DFT results

When the (0001) surface plane of β-silicon nitride (P6$_{3}$/m) (5.8 Å film) is calculated with GGA-PBE, the ionization energy is 6.07 eV.
When the (110) surface plane of tetragonal Li$_{2}$ClF (P4/mmm) (16.5 Å film) is calculated with AM05, the ionization energy is 7.22 eV.
We ran rSCAN on the (010) surface of Pb3HgSeTe3 (Amm2) (12.1 Å film) and found that its ionization energy is 4.92 eV.
We ran rev-vdW-DF2 on a sheet of MoSeTe (P-3m1) (3 layers) (remark: doubtful) and found that its ionization energy is 4.42 eV.
When the (11$\bar{2}$0) surface plane of rhombohedral Cd$_{2}$SeTe (R3m) (8.9 Å film) is calculated with HSE06@PBE, the ionization energy is 5.93 eV.
We ran optB86b-vdW+U on a slab model of the (001) surface of HfTiO$_{4}$ (hafnium titanate) (about 7 Å thick (on the ordered crystal's own axes), with Te for the outermost O) and found that its ionization energy is 5.17 eV.
We ran GGA-PBE on the (110) surface of TiNiSi (F-43m) (7.9 Å film) and found that its ionization energy is 4.08 eV.
When the (100) surface plane of tetragonal Mg$_{3}$F$_{2}$Br$_{4}$ (I4/mmm) (3.9 Å film) is calculated with WC, the ionization energy is 6.63 eV.